crystal	system	functional	remark	result
InGaZnO4 (amorphous)	O atom (bonded to 2 In, 1 Ga and 1 Zn; 3.59 Å from the defect) at interstitial H (charge -1; as a hydroxyl; nearest metals Ga at 2.5 Å, Ga at 2.7 Å, In at 2.8 Å, Ga at 3.2 Å and Zn at 3.2 Å)	HSE06 on r²SCAN geometries	such values missed their lab check; a learned potential made the glass; it may ionize in a larger cell; metals trap two of the electrons, and in HSE06 such forms are almost never as stable as charge +1; includes a lasting rearrangement of the glass	electric quadrupole coupling constant C_Q of the O-17 nucleus 2.75 MHz
methylated amorphous SiO2 (a model of SiOCH), with 2.8 Si-CH3 and 1.4 OH per nm², carrying the product of O-H* + Ru(cymene)(chd) → O-Ru(cymene)(chd·H)*	H2 adsorbed, 1.45 nm² cell	transition-state theory on r²SCAN+rVV10	not checked against measurements; one patch of a glass that a learned potential made; the slab may have a lower form	lg(A/s⁻¹) for desorption of the undissociated molecule, T = 250 °C 12.9; lg(k_des/s⁻¹), molecular desorption, T = 250 °C 13.0; lg(k_des/s⁻¹), molecular desorption, T = 350 °C 13.0; lg(k_des/s⁻¹), molecular desorption, T = 450 °C 12.9